DFT results

According to DFT-r2SCAN, bulk diffusion of Re in Mo (remark: this method missed its lab check) has an energy of the substitutional Re above the most stable state of Re there of 0.00 eV and an energy of the pair of substitutional Re and a vacancy on Mo sites above the most stable state of Re there of 2.89 eV.